{"compound": "alpha-quartz SiO2", "space_group": "P3221", "system": "Mg on Si's site next to N on O's site, in its lowest form at each charge", "method": "DFT (r2SCAN)", "remark": "depends on the cell's size; its two charges lie on unlike sites or axes; not checked against measurements", "d(ET − EV)/dp, +1/0 level [meV/GPa]": 14, "pressure dependence of the (+1/0) level depth below EC, d(EC − ET)/dP [meV/GPa]": 79}
{"compound": "rhombohedral lanthanum aluminate", "system": "Si(Al)–V(O) pair, energetically preferred configuration in each charge state", "method": "DD-r2SCAN", "remark": "rough, as the host's stress is far from linear; the pair may not be bound; not checked against measurements", "d(ET − EV)/dp, +3/+2 level [meV/GPa]": -13, "pressure dependence of the (+3/+2) level depth below EC, d(EC − ET)/dP [meV/GPa]": 4}